Computed values

AlGaInSb₃ [No. 156], +2.25% shear, axes [11̄00] and [0001] | GGA-PBE | E(ε) − E(0): 1.077 meV per atom | shear stress σs: 0.480 GPa
zinc-blende InP [F-43m], +1% biaxial strain in the (001) plane | GFN1-xTB (tight binding) | E(ε) − E(0): 1.263 meV per atom | avg. in-plane stress (+ = tension): 0.760 GPa
Ga₃In₂N₆Y [No. 156], -1.5% (0001) biaxial strain | GGA-PBEsol | E(ε) − E(0): 5.439 meV per atom | avg. in-plane stress (+ = tension): -4.174 GPa
ordered CdS₀.₇₅Se₀.₂₅ [No. 38], +3% strain along [010], no Poisson relaxation | AM05 | E(ε) − E(0): 6.333 meV per atom | uniaxial stress (tension positive): 2.582 GPa
Ba2Sb2O5 [P21/c], +2% biaxial strain in the (001) plane | r²SCAN | E(ε) − E(0): 5.940 meV per atom | avg. in-plane stress (+ = tension): 2.745 GPa
SiGe [R3m], +0.5% biaxial strain in the (11-20) plane | PET-OMat-S (machine-learned potential) | E(ε) − E(0): 0.541 meV per atom | avg. in-plane stress (+ = tension): 0.810 GPa
ordered Mg₀.₅Zn₀.₅SiO₃ [No. 146], uniaxial strain ε = -3.6% along [112̄0] | GGA-PBEsol | E(ε) − E(0): 13.09 meV per atom | uniaxial stress (tension positive): -12.90 GPa
Ba₃O₉Ti₂Zr [No. 123], -1% (001) biaxial strain | PET-MAD-S 1.6 (machine-learned potential) | E(ε) − E(0): 2.938 meV per atom | avg. in-plane stress (+ = tension): -3.566 GPa